Calculated properties

DFT-r2SCAN predicts that WVS2Te2 [P3m1] (remark: doubtful: it includes the strain energy of another functional's geometry) has a formation energy per atom of -0.53 eV/atom.